Formula & Space group & Case & Method & Remark & Result & experimental value \\
\hline
zirconium molybdenum sulfide ZrMoS$_{4}$ & P$\bar{6}$m2, #187 & biaxial ε$_{∥}$ = +1%, (0001) plane & vdW-DF2 & - & calculated electronic band gap 0.0 eV & - \\
Fe$_{3}$Co$_{2}$Pd intermetallic & P4/mmm, #123 & - & optB88-vdW & - & electronic density of states near the Fermi level (within about 0.2 eV) 0.730 states/eV per atom; DOS spin polarization near E$_{F}$ -61.23 %; maximum local spin moment 2.753 μB & - \\
Mo$_{2}$SeTe$_{3}$ & P3m1, #156 & - & DFT-LDA & - & electron band mass 0.52 mₑ & - \\
L12 MnNi$_{3}$ & - & - & LDA (VWN) & - & electronic density of states near the Fermi level (within about 0.2 eV) 1.263 states/eV per atom; DOS spin polarization near E$_{F}$ 11.62 %; maximum local spin moment 3.007 μB & ordered moment = 3.18 μB (Cu3Au type, ordered, for Mn, 298 K, neutron diffraction) \\
TaWMo intermetallic & Amm2, #38 & - & MACE-MPA-0 (machine-learned potential) & - & average volume per atom 17 Å3/atom & - \\
manganese sulfide & Fm$\bar{3}$m, #225 & - & DFT (PBEsol) & not the ground state & electronic density of states near the Fermi level (within about 0.2 eV) 0.608 states/eV per atom; average band velocity magnitude at E$_{F}$ 5.773 10⁵ m/s; DOS spin polarization near E$_{F}$ -19.77 %; VRH shear modulus G 46.29 GPa; Hill-averaged Young's modulus 111.2 GPa; C$_{11}$ 154.8 GPa & C11 = 143 GPa (NaCl structure) \\
MgSiNSb & P3m1 & -1% uniaxial strain along [0001] & revPBE & - & elastic strain energy 0.645 meV atom⁻¹; uniaxial stress (+ tensile, − compressive) -1.031 GPa & - \\
cesium gold indium bromide Cs$_{2}$AuInBr$_{6}$ & Pmn2$_{1}$, #31 & - & HSE06@PBE & - & calculated minimum vertical band gap 1.489 eV & - \\